Computed values

Compound & Symmetry & System & Functional & Smallest-magnitude principal value of the ¹⁴N hyperfine tensor [MHz] & ¹⁴N principal hyperfine coupling constant (middle by magnitude) [MHz] & Largest-magnitude principal value of the ¹⁴N hyperfine tensor [MHz] & Core-polarization contribution to the ¹⁴N isotropic hyperfine coupling constant [MHz] \\
\hline
hexagonal BN & - & O_N–O_N center, at the measured lattice, charge +1, spin 1/2, about Cs symmetry, nucleus: N with 3 B at 1.44 Å, 3.11 Å from the atom with the most spin & HSE06 & 7.46 & 7.46 & 13.2 & -1.56 \\
wurtzite GaN & P63mc, No. 186 & point defect Ir_Ga, charge 0, spin 1, about Cs symmetry, nucleus: N with 3 Ga at 1.92 to 1.93 Å and 1 Ir at 2.13 Å, 2.13 Å from the atom with the most spin & HSE06 & 12.2 & 15.2 & 23.6 & -4.37 \\
wurtzite AlN & P63mc, No. 186 & Ca_Al–Si_Al center, charge +1, spin 1/2, about C1 symmetry, nucleus: N with 4 Al at 1.86 to 1.91 Å, 2.79 Å from the atom with the most spin & HSE06 & 0.28 & 0.29 & 10.8 & -3.34 \\